Simulation summary

PBEsol gives Ca₂ZrGeO₆ (space group Amm2) a minimum optical phonon frequency ω_min at the Γ point (imaginary modes negative) of 56.73 cm^-1. SevenNet-0 (machine-learned potential) gives NaInPCl (space group P-6m2) a minimum optical phonon frequency ω_min at the Γ point (imaginary modes negative) of -60.25 cm^-1. LDA predicts that α-GeTe (space group R3m) (+1% uniaxial strain along [11-20]) has a minimum optical phonon frequency ω_min at the Γ point (imaginary modes negative) of 74.25 cm^-1. PET-OMat-S (machine-learned potential) gives zinc tin nitride (space group R-3m) (on the lattice of ZnGeN2) a minimum optical phonon frequency ω_min at the Γ point (imaginary modes negative) of 142.9 cm^-1. r2SCAN gives Hf₂TiO₆ (space group Immm) a minimum optical phonon frequency ω_min at the Γ point (imaginary modes negative) of -173.1 cm^-1. rVV10 predicts that TaWS4 (space group P-6m2) has a minimum optical phonon frequency ω_min at the Γ point (imaginary modes negative) of 20.92 cm^-1. GFN1-xTB (tight binding) gives InAlP₂ (space group P-4m2) (-3% uniaxial strain along [001]) a minimum optical phonon frequency ω_min at the Γ point (imaginary modes negative) of 65.86 cm^-1. PET-OMAD-S (machine-learned potential) predicts that Rb₃Sb₂Cl₉ (space group P321) has a minimum optical phonon frequency ω_min at the Γ point (imaginary modes negative) of -29.67 cm^-1.